crystal & system & theory & remark & avg. bond length (stretching bonds) [angstrom] \\
\hline
hydroxylated α-cristobalite SiO$_{2}$(101) (single silanols, 4.9 OH/nm²) & band of the Hf-Cl stretch of Cl bonded to Hf (one mode per cell) at the reacting site after the step O-HfCl3* + H → O-HfCl2* + HCl (earlier: HfCl4 binds at O-H and loses Cl as HCl), 1.6 nm² surface cell & rev-vdW-DF2 & the product may have lower forms & 2.403 \\